Formula & System & Functional & Remark & Most-stable-site segregation energy, bulk NiSi same-site reference, negative when bound [eV] \\
\hline
Ti replacing Ni at a (101) twin boundary in NiSi (MnP-type) & 0.99 solute atoms per nm² & r2SCAN meta-GGA & not checked against measurements; a lower structure may exist & -1.37 \\